First-principles data

| Compound | Space group | System | Theory | Remark | Result |
|---|---|---|---|---|---|
| MgZnO2 | Pmc21 | As on Mg's site, an ordered alloy | DD-RSH-CAM | this charge state isn't settled | distance from the As atom to its nearest neighbour, O (charge +3) 1.68 Å; displacement of the As atom from the lattice site (charge +3) 0.05 Å; distance from the As atom to its nearest neighbour, O (charge +1) 1.78 Å; displacement of the As atom from the lattice site (charge +1) 0.04 Å |
| ζ-Nb$_2$O$_5$ | - | As replacing O, 8f position, CN = 2 (Nb), average neighbour distance 1.94 Å | DD-RSH-CAM | this charge state isn't settled | distance from the As atom to its nearest neighbour, O (charge +7) 1.78 Å; displacement of the As atom from the lattice site (charge +7) 2.15 Å |